Calculated properties

Q: What does PBEsol give for the band of the O-H stretch of OH bonded to Si (one mode per cell) at the reacting site before the step O-SiMe3* + ZrCp(NMe2)3 → O-Zr(C5H5)(NMe2)2* + SiMe3(NMe2) (earlier: SiMe3(NMe2) binds at O-H and loses NMe2 as HNMe2) on α-cristobalite SiO2(101) with 4.9 single silanols per nm² (1.6 nm² cell) (remark: not checked against measurements; rough, from few k-points)?
A: The per-cell infrared absorption intensity summed over x and y in the surface plane is 250 km/mol.